Computed values

* Rb2KI3Br6 (C2/m): LDA (VWN) theoretical Eg 1.70 eV
* tetragonal La3AuN3 (P4/mmm), uniaxially strained by +1.5% along [100]: HSE03+SOC mean atomic volume 18.4 Å^3/atom
* rhombohedral BiOF (bismuth oxyfluoride) (R-3m): MACE-MPA-0 (machine-learned potential) compression modulus 52 GPa
* tetragonal Ca2TaCo4Si3 (P-4m2), in the unit cell of Ca2TaIr4Si3: r2SCAN density of states N(E) averaged over approximately EF ± 0.2 eV 0.737 states/eV per atom, modulus of rigidity (Hill average) 42.13 GPa, aggregate Young's modulus Y (VRH) 101.1 GPa, elastic stiffness coefficient c11 130.5 GPa, elastic stiffness coefficient c12 51.47 GPa, elastic stiffness coefficient c13 34.69 GPa
* tetragonal Co5RuCu (I4mm): SevenNet-0 (machine-learned potential) mean atomic volume 11.6 Å^3/atom
* Zr2SiC (P63/mmc): BEEF-vdW mean atomic volume 16.2 Å^3/atom
* tetragonal PdIn3Bi3 (I4mm): vdW-DF2 (remark: doubtful: it includes the strain energy of another functional's geometry) ΔEf 0.18 eV atom⁻¹
* orthorhombic ScZr2In3 (Cmmm), biaxial ε∥ = -3.6%, (010) plane: PBEsol theoretical Eg 0.00 eV
* tetragonal MgHfPtZn (P4/nmm): r2SCAN (remark: doubtful) ΔE relative to the F-43m configuration 38.04 meV atom⁻¹
* anosovite-type tantalum(V) nitride, ε_biax = +1% in the (100) plane, all other strains zero: r2SCAN effective mass of electrons 0.46 m0
* Hf2ZrTiN4 (Pmmm): PBEsol (remark: without LO-TO splitting) top zone-centre optical mode 577 cm-1
* TiV2NiSi2 (R-3m), -1.5% biaxial strain in the (0001) plane: r2SCAN mean atomic volume 15.3 Å^3/atom
* PNO2F6 (C2/m), -2% biaxial strain in the (001) plane: BLYP+D3(BJ) (remark: doubtful) directionally averaged hole effective mass (harmonic mean) 7.321 m0
* monoclinic Co3Ru2Cu2 (C2/m): PBEsol+DMFT theoretical Eg 0.00 eV
* rhombohedral Ru2NiAl4 (R-3m): optB86b-vdW mean atomic volume 14.3 Å^3/atom
* tetragonal YRhC (P4_2/mmc), in the unit cell of YCoC: HSE06 elastic stiffness coefficient c33 176.2 GPa, elastic stiffness coefficient c44 48.50 GPa, Poisson's ratio (Voigt–Reuss–Hill average) 0.325, longitudinal sound speed in the polycrystalline material 6.097 km/s, transverse wave speed cT in a polycrystalline solid 3.106 km/s, θD^el 414.0 K
* orthorhombic NbCo5 (Cmmm), ferromagnetic (100) sheets with alternating magnetization: MS-PBEl (remark: doubtful: it includes the strain energy of another functional's geometry) energy relative to the ferromagnetically initialized state 105.9 meV per Co atom
* Nb2Mo2CN3 (P3m1): MACE-MPA-0 (machine-learned potential) mean atomic volume 10.7 Å^3/atom
* tetragonal Co3Ni2Si5 (P4/mmm): r²SCAN+rVV10 net magnetization 0.24 μB per atom
* hexagonal Zr6GaP2 (P-62m): r2SCAN mass density 6.471 g/cm3, mean nearest-neighbor separation 2.764 angstrom, lattice parameter a 7.262 angstrom, unit-cell parameter c 3.815 angstrom, mean distance d_avg of the 9 nearest atoms from the Ga site 2.784 angstrom
* trigonal Bi2CN2O2 (P-3m1): r²SCAN0 theoretical minimum vertical band gap 4.271 eV
* SrBi2TiO6 (R3), at 3 GPa: SG4 (remark: doubtful) effective mass of electrons 1.62 m0
* orthorhombic Al4CO4 (aluminum tetraoxycarbide) (Cmc2_1), shear strain of +6.75% between the [010] and [100] directions: PBEsol effective mass of electrons 0.38 m0
* tetragonal Nb8Au (I4/mmm), biaxial ε∥ = +2%, (001) plane: optB88-vdW density of states N(E) averaged over approximately EF ± 0.2 eV 0.911 states/eV per atom